Computed values

formula; symmetry; case; functional; remark; result
MgB4; #62; -; HSEsol; -; "theoretical widest gap near the Fermi level 0.696 eV; theoretical gap between filled and empty levels 0.696 eV"
NH4At; #215; (110) face, 15.4 Å slab; r2SCAN+D3(BJ); -; theoretical band gap 2.87 eV
Cs2AsBr5; #107; K at the Cs position (K_{Cs}), 1/8 substitution; r²SCAN; -; substitution energy 0.39 eV
SiAsS; -; neutral Si vacancy in a sheet, 36-atom cell; r²SCAN; -; electron affinity 5.34 eV
TiTaC2; P4/mmm; neutral Ti vacancy, 32-atom cell; PBEsol; -; density of states within about 0.4 eV of the Fermi level 0.263 states/eV per atom
VTeI; #11; nanosheet, layer count 1; r2SCAN+D3(BJ); -; cleavage energy 0.31 J/m²
MnSnSe4; #10; nanosheet, 2 ML; rVV10; -; cleavage energy 0.42 J/m²
ordered Sb2S0.5Te2.5; #8; nanosheet, layer count 1; r2SCAN+D3(BJ); doubtful; electron affinity 4.12 eV
Li2O; Fm-3m; (110) surface, 14.6 Å film; rigid-ion Morse (force field); -; surface energy 0.93 J/m²
Ca2Ag2Zn; C2/m; -; PBEsol; -; density of states within about 0.4 eV of the Fermi level 0.535 states/eV per atom
ZrAu2Ga; Fm-3m; Cu substituting for Au, 1 in 16; r²SCAN; -; "lattice constant a 6.599 Å; mean distance from the doped site to its 8 nearest neighbours 2.821 Å; change in volume per atom -0.937 %"
Sc2TiPt9; P4/mmm; neutral Pt vacancy (site 2 of 4), 24-atom cell, from the pure elements; PET-OMat-S (machine-learned potential); -; formation energy 1.81 eV
Sr2MgRhO6; #87; -; PBEsol; "not the ground state; doubtful"; formation energy -2.05 eV per atom
Au3Cu13; #38; -; HSE03; -; density of states within about 0.4 eV of the Fermi level 0.233 states/eV per atom
Ga6PAs2Sb3; #156; -; PBEsol+D3(BJ); -; theoretical gap between filled and empty levels 0.000 eV
ScRh4Ga3; #47; neutral Ga vacancy (V_{Ga}) (next to 6 Ga and 8 Rh), 32-atom supercell; r²SCAN; -; "mean outward shift of the defect site's first shell of neighbours -0.017 Å; largest shift of a host atom 0.098 Å"
Ba2PtPd; #11; -; LAK; doubtful: it includes the strain energy of another functional's geometry; formation energy -0.77 eV per atom
SrPd2Si2; -; (100) film, about 8 Å thick, with Zn for the outermost Pd; HISS+SOC; -; work function 3.85 eV
YPtPdIn; #216; Zn at the Pt position (Zn_{Pt}), 1/8 substitution; PET-MAD-S 1.6 (machine-learned potential); -; substitution energy 1.25 eV
SnHg3Se4; #121; In at the Hg position (In_{Hg}) (site 2 of 2), 1/12 substitution; rev-vdW-DF2; doubtful: it includes the strain energy of another functional's geometry; substitution energy -0.33 eV
Cs2NaTiF6; Fm-3m; -; PBEsol; -; "density of states within about 0.2 eV of the Fermi level 0.820 states/eV per atom; spin polarisation near the Fermi level 100 %; largest spin moment on one atom 0.765 μB"
ScZrAl; I4mm; -; PBEsol; -; lowest optical phonon at the zone centre (negative if imaginary) 175.1 cm⁻¹
PdTeO3; #11; S at the O position (S_{O}) (3-fold site), 1/18 substitution; HISS; -; "theoretical widest gap near the Fermi level 3.111 eV; theoretical gap between filled and empty levels 3.111 eV"
Mg2Cd2Se3Te; #160; As at the Te position (As_{Te}), 1/4 substitution; r²SCAN; -; "lattice constant a 4.309 Å; lattice constant c 42.77 Å; mean distance from the doped site to its 4 nearest neighbours 2.595 Å; change in volume per atom -1.665 %"
Sr2Ag2NiO2Se2; #139; -; HISS; doubtful; theoretical band gap 1.31 eV
CsICl6; #166; -; LDA; doubtful; electron effective mass 0.49 electron masses
Sr2MgPt2Sn3; #8; (010) face, 11.1 Å slab; r2SCAN+SOC; -; density of states within about 0.2 eV of the Fermi level 0.416 states/eV per atom
MgCoCuO3; #31; -; r²SCAN; -; formation energy -1.53 eV per atom
ScBiFe2O6; #38; -; PBEsol+DMFT; not the ground state; "largest lasting moment of a d shell in the paramagnet 4.683 μB; largest instantaneous moment of a d shell 4.713 μB"
V2Pd8As; #2; Au at the Pd position (Au_{Pd}) (next to 1 As), 1/24 substitution; HSE06; -; density of states within about 0.4 eV of the Fermi level 0.379 states/eV per atom
Hg2Ge2P3As; #5; Si at the P position (Si_{P}) (site 2 of 2), 1/12 substitution; r2SCAN+rVV10; -; substitution energy 0.99 eV
Pd2Ge; #157; vanadium at the Pd position (11-fold site), 1/18 substitution; MACE-MPA-0 (machine-learned potential); -; substitution energy 1.09 eV